DFT results

| formula | space group | method | result |
|---|---|---|---|
| RhCuTe4 | P2/m, monoclinic | r2SCAN+rVV10 | elastic constant (C46) 3.5 GPa |
| Mo2RuSe4 | P-1, triclinic | r2SCAN | elastic constant (C45) 0.3 GPa; elastic constant (C46) -0.5 GPa; elastic constant (C56) -0.4 GPa |